Q: What does DFT (PBEsol) give for trigonal LiNbO₃?
A: The density is 4.684 g/cm^3, the mean nearest-neighbour (NN) spacing is 1.915 Å, the unit-cell parameter a is 5.127 Å and the Nb–neighbour distance averaged over the 6 closest atoms is 1.997 Å.
In the lab, it shows a density of 4.64 g/cm³ (trigonal 3m, single crystal) and a = 5.148, c = 13.863 Å (hexagonal axes).

Q: What does DFT (PBEsol) give for TaSnC₂ in No. 156 (4:4 superlattice)?
A: The density is 9.077 g/cm^3, the mean nearest-neighbour (NN) spacing is 2.107 Å, the unit-cell parameter a is 3.485 Å, the c-axis length is 22.52 Å, the Ta–neighbour distance averaged over the 4 closest atoms is 2.095 Å and the Sn–neighbour distance averaged over the 4 closest atoms is 2.161 Å.

Q: What does PBE+D3(BJ) give for ordered W₀.₅Mo₀.₅Se₂ in No. 187?
A: The density is 8.325 g/cm^3, the mean nearest-neighbour (NN) spacing is 2.532 Å, the unit-cell parameter a is 3.279 Å, the c-axis length is 12.76 Å and the Se–neighbour distance averaged over the 3 closest atoms is 2.532 Å.

Q: What does DFT (PBE) give for zinc blende GaAs?
A: The density is 5.059 g/cm^3, the mean nearest-neighbour (NN) spacing is 2.489 Å, the unit-cell parameter a is 5.748 Å and the As–neighbour distance averaged over the 4 closest atoms is 2.489 Å.
Experimentally, it has a density of 5.316 g/cm³ (zincblende, 300 K) and a = 5.65 Å (unstrained).

Q: What does DFT (PBEsol) give for LuSc in P-6m2 (remark: doubtful)?
A: The density is 7.081 g/cm^3.

Q: What does DFT (PBEsol) give for AgGaSeS in P-4 (2 + 2 superlattice)?
A: The density is 5.262 g/cm^3, the mean nearest-neighbour (NN) spacing is 2.401 Å, the unit-cell parameter a is 5.791 Å, the c-axis length is 10.87 Å, the S–neighbour distance averaged over the 4 closest atoms is 2.414 Å and the Se–neighbour distance averaged over the 4 closest atoms is 2.511 Å.

Task: estimate the DFT (PBE) result for Al2B2N2AsP in P3m1 (1 + 1 superlattice).
Answer: density 3.590 g/cm^3, mean nearest-neighbour (NN) spacing 1.790 Å, unit-cell parameter a 3.221 Å, c-axis length 10.79 Å, P–neighbour distance averaged over the 3 closest atoms 2.006 Å and As–neighbour distance averaged over the 3 closest atoms 2.044 Å

Task: estimate the DFT (PBE) result for Al₃Ga₃As₂Sb₄ in No. 6 (1:1 superlattice).
Answer: density 4.584 g/cm^3, mean nearest-neighbour (NN) spacing 2.587 Å, unit-cell parameter a 7.429 Å, unit-cell parameter b 4.298 Å, c-axis length 10.52 Å and lattice angle β of the conventional cell 90.09 deg

Q: What does DFT (PBEsol) give for Cd4S2TeSe in P-4m2 (1 + 1 superlattice)?
A: The density is 5.364 g/cm^3, the mean nearest-neighbour (NN) spacing is 2.591 Å, the unit-cell parameter a is 4.300 Å, the c-axis length is 12.06 Å, the Te–neighbour distance averaged over the 4 closest atoms is 2.776 Å and the Se–neighbour distance averaged over the 4 closest atoms is 2.632 Å.

Task: estimate the DFT (PBEsol) result for AlGaCO in No. 160 (4:4 superlattice).
Answer: density 4.360 g/cm^3, mean nearest-neighbour (NN) spacing 1.937 Å, unit-cell parameter a 3.262 Å, c-axis length 61.88 Å, Ga–neighbour distance averaged over the 4 closest atoms 1.999 Å and Al–neighbour distance averaged over the 4 closest atoms 1.962 Å

Task: estimate the DFT (PBE) result for Y2TlInO2Se2 in Pmm2 (2 + 2 superlattice).
Answer: density 4.896 g/cm^3, mean nearest-neighbour (NN) spacing 2.491 Å, unit-cell parameter a 3.815 Å, unit-cell parameter b 4.631 Å, c-axis length 26.37 Å and Tl–neighbour distance averaged over the 4 closest atoms 2.995 Å

Task: estimate the DFT (PBE) result for ScGaAlBP4 in Pm (1 + 1 superlattice).
Answer: density 2.991 g/cm^3, mean nearest-neighbour (NN) spacing 2.211 Å, unit-cell parameter a 5.912 Å, unit-cell parameter b 3.704 Å, c-axis length 7.007 Å and lattice angle β of the conventional cell 90.62 deg

Task: estimate the r2SCAN meta-GGA result for Nb2W4IrPt in Pm.
Answer: density 16.87 g/cm^3, mean nearest-neighbour (NN) spacing 2.578 Å, unit-cell parameter a 5.047 Å, unit-cell parameter b 5.053 Å, c-axis length 5.051 Å and lattice angle β of the conventional cell 90.36 deg

Task: estimate the DFT (PBEsol) result for LiAgF in No. 12 (2:2 superlattice).
Answer: density 5.325 g/cm^3, mean nearest-neighbour (NN) spacing 2.145 Å, unit-cell parameter a 5.148 Å, unit-cell parameter b 5.189 Å, c-axis length 6.249 Å and lattice angle β of the conventional cell 90.73 deg

Q: What does DFT (PBEsol) give for MnAs in No. 194?
A: The density is 7.283 g/cm^3, the mean nearest-neighbour (NN) spacing is 2.459 Å, the unit-cell parameter a is 3.575 Å, the c-axis length is 5.351 Å and the As–neighbour distance averaged over the 6 closest atoms is 2.459 Å.
Measurements on it find a density of 6.3 g/cm³ and a = 3.72, c = 5.71 Å (NiAs type (B8)).

Q: What does DFT (PBEsol) give for ordered Rb₂K₀.₅Na₀.₅AuO in No. 123 (2:2 superlattice)?
A: The density is 4.653 g/cm^3, the mean nearest-neighbour (NN) spacing is 2.783 Å, the unit-cell parameter a is 5.552 Å, the c-axis length is 19.21 Å, the K–neighbour distance averaged over the 2 closest atoms is 2.582 Å and the Na–neighbour distance averaged over the 2 closest atoms is 2.221 Å.